We ran a photovoltaic cell's simulation (drift-diffusion, with HSE06's gap and AMSET on r²SCAN's bands) on chalcopyrite ZnSiAs2 (space group I-42d, tetragonal) and found that its power conversion efficiency under lamp illumination is 14.03 %, its fill factor under lamp illumination is 76 %, its short-circuit photocurrent normalised to incident optical power from the lamp is 256 mA/W and its Voc under lamp light is 0.72 V.
When Ca2IrN2 (space group I4/mmm, tetragonal) is calculated with r²SCAN+DMFT at 600 K, paramagnetic, the DMFT mass enhancement is 1.20, the coefficient of the T-linear electronic heat capacity per formula unit in DMFT is 10.1 mJ/(mol K²), the instantaneous local moment (DFT+DMFT) is 1.287 μ_B, the long-time local moment from DMFT is 0.22 μ_B and the paramagnetic DMFT band gap is 0.0 eV.
We ran r²SCAN on Li2CaGeO4 (space group I-42m) and found that its net magnetic moment μ is 0.0 μB per atom.
We ran r²SCAN on MnCu3 (space group Pm-3m) and found that its ΔHf is 0.0 eV/atom.
When wurtzite LiBr is calculated with derived from the RPA on a second structure type (on r²SCAN's orbitals), the absolute RPA energy difference from the rock-salt structure is 4 meV/atom.
When the (103) face of CaFe2As2 (space group I4/mmm, tetragonal) is calculated with r²SCAN, the specific surface energy is 0.7 J/m^2.
When ordered Sr0.5Ca0.5F2 (space group Cmc21, orthorhombic) is calculated with HSE, the calculated Eg^dir is 8.12 eV and the calculated band gap with SOC is 8.12 eV.
When TiSn2O4 (space group P42/mbc, tetragonal) is calculated with HSE, the volume is 15 Å^3/atom.